| Compound | Symmetry | Theory | Result |
|---|---|---|---|
| Ba-Sr-Cu-Al compound BaSr2Cu6Al3 | No. 12 | r2SCAN | average distance from Ba to its 14 nearest neighbors 3.498 Å; average distance from Sr to its 14 nearest neighbors 3.485 Å |
| BaSrBi10 | C2/m | PBEsol | average distance from Ba to its 14 nearest neighbors 3.775 Å; average distance from Sr to its 14 nearest neighbors 3.730 Å |
| BaN3Cl | No. 11 | HSE06 | average distance from Ba to its 14 nearest neighbors 3.283 Å |